Simulation summary

compound  space group  system  functional  result  experiment
hexagonal SnRh  P-62m  (11-21) surface plane  DFT (PBEsol)  surface energy 1.57 J/m2  -
Hf3Zr2C2  P3m1  -  DFT (PBEsol)  formation energy -0.58 eV/atom  -
orthorhombic Mn3PbSrBa2O10  Cmc21  -  DFT (r2SCAN)  density 6.50 g/cm³; energy above competing phases 44 meV/atom; cohesive energy 5.17 eV/atom  -
orthorhombic BePt6Ir2Si3  Cmmm  (241) surface plane  DFT (r2SCAN)  surface energy 2.07 J/m2  -
cubic IrYH6  F-43m  (110) surface plane  DFT (r2SCAN)  ionization potential 6.47 eV  -
AlZr4S8  F-43m  -  r2SCAN+rVV10, from the optical spectrum  plasma energy of the free electrons 2.40 eV  -
Li5AgSb2  P-4m2  (201) surface  DFT (r2SCAN)  surface energy 0.57 J/m2  -
trigonal Zn2NaKAs2  P-3m1  (11-22) surface plane  r2SCAN+rVV10  surface energy 0.65 J/m2  -
Pd3Pb2S2  R-3m  -  DFT (r2SCAN)  width of the hyperbolic range of photon energy 0.00 eV; chroma C* 1; lightness L* 74; redness a* 0.00; yellowness b* -1; least plasma energy over polarisations 1.61 eV  -
hexagonal Ga2In2MgO7  P63mc  -  DFT (r2SCAN)  volume 11.6 Å³/atom  -
trigonal InScSb2B3N3Te6  P3  -  hybrid DFT (HSE06)  computed band gap 0.37 eV  -
vacancy-ordered double perovskite SnCs2Cl6  -  temperature: 300  Boltzmann equation in r2SCAN  mean width of the phonons, as a share of their frequency, at 300 K by the Boltzmann equation in r2SCAN 8.12 %  -
Hf2BN  R-3m  -  DFT (r2SCAN)  volume 12.7 Å³/atom  -
hexagonal MgScB4  P6/mmm  (10-12) surface plane  DFT (r2SCAN)  surface energy 2.21 J/m2  -
Cd3SiP2S2  P-4m2  -  DFT (r2SCAN)  density 4.40 g/cm³; energy above competing phases 81 meV/atom; cohesive energy 3.04 eV/atom  -
antiperovskite Ca3BiN  Pm-3m  -  DFT (r2SCAN)  formation energy -1.22 eV/atom  -
hexagonal W2ScC3  P63/mmc  -  DFT (PBEsol)  bulk modulus 297 GPa  -
MgZnTe2  P-4m2  temperature: 300  r2SCAN+rVV10  lattice thermal conductivity along c at 300 K by the Boltzmann equation in r2SCAN 10.54 W/(m K); rise in the lattice thermal conductivity in r2SCAN with dispersion forces at 300 K with one isotope of each element 3.7 %  -
tetragonal Bi2Au2Ba  I4/mmm  -  r2SCAN+rVV10  spin polarisation of the current, negative for the minority spin 0.00 %; root-mean-square Fermi velocity 8.82 10⁵ m/s; lowest plasma frequency of any direction 2.00 eV; resistivity times mean free path 15.7 10⁻¹⁶ Ω m²; resistivity times mean free path, along the best axis 11.4 10⁻¹⁶ Ω m²; resistivity times mean free path, along the worst axis 66.2 10⁻¹⁶ Ω m²  -
rhombohedral InZnPTe  R3m  (10-17) surface plane  DFT (r2SCAN)  surface energy 0.71 J/m2  -
rhombohedral CuSr2O2Cl  R-3m  -  HSE06+D3  formation energy -2.32 eV/atom  -
orthorhombic ZrGd2O5  Cmcm  -  r2SCAN, with HSE06's ε∞  highest vibration at Γ, with the longitudinal shift 758 cm⁻¹; static birefringence 0.77  -
cubic Ru2ScSb  Fm-3m  (210) surface plane  DFT (PBEsol)  work function 3.83 eV  -
TaNbS4  R3m  -  optB86b-vdW  magnetic moment 0.00 μB/atom  -
orthorhombic Be7SiN6  Pmm2  -  DFT (r2SCAN)  shear modulus 193 GPa; Young's modulus 449 GPa  -
Ag4Cd4Ga3AlTe6Se6  P2  -  Meep, on r2SCAN with the gap of HSE06  wire-grid extinction ratio at 248 nm 56.8 dB; wire-grid transmittance at 248 nm 41 %  -
tetragonal ZnK2GeSe4  I-42m  -  DFT (r2SCAN)  density 4.18 g/cm³; energy above competing phases 6 meV/atom; cohesive energy 3.12 eV/atom  -
orthorhombic GaFeMn2  Imm2  (110) surface plane  DFT (r2SCAN)  work function 4.17 eV  -
rhombohedral YLu3C3  R3c  -  DFT (r2SCAN)  computed band gap 0.79 eV  -
tetragonal LiI  P4/nmm  -  r2SCAN+D4  static dielectric constant 4.9  LiI (Fm-3m): static permittivity 16.85
orthorhombic SnZnP2  Pmc21  -  G0W0 with spin-orbit coupling  computed band gap 1.46 eV  SnZnP2 (I-42d): band gap 1.45 eV (298 K)
rhombohedral CrFeBaRb2O8  R3m  -  r2SCAN, calibrated  isomer shift of ⁵⁷Fe -1.02 mm/s  -